We ran r2SCAN meta-GGA on Zn substituting for Al at the Σ5 (310)[001] symmetric tilt grain boundary in RuAl with the CsCl structure (solute swapped for an Al atom 2.6 Å from the plane of the boundary, one per 0.84 nm² of boundary area) (remark: not checked against measurements) and found that its segregation energy relative to a substitutional site in bulk RuAl (negative = favorable segregation) is -0.09 eV. When an interstitial Ni solute atom in hydrogenated amorphous silicon carbonitride SiCN:H (39% H) (q = +1, EF = Eg/2 above the VBM, average of the lowest-energy sites of all cells) is calculated with r2SCAN meta-GGA (remark: not checked against measurements; the glass is a bond-switching model; the glass settled further in some cells), the solution energy relative to bulk Ni is 2.35 eV and the solution energy (atomic Ni reference) is -2.24 eV. We ran ωB97M-V without VV10//ωB97X-D3(BJ) on gaseous SiFBr2I (name: dibromofluoroiodosilane) (remark: not checked against measurements) and found that its electronic contribution to the mean static polarizability is 14.8 Å³. We ran r2SCAN meta-GGA on an O atom (bonded to 1 In and 2 Ga at 1.85 to 2.11 Å) (the lower in coupling of 2 such) in amorphous In-Ga mixed oxide with a molar In-to-Ga ratio of 1:5 (melt-quench model no. 2, without defects) (remark: such values missed their lab check; a learned potential made the glass) and found that its ¹⁷O quadrupolar coupling constant C_Q is 4.98 MHz and its EFG asymmetry parameter η is 0.38.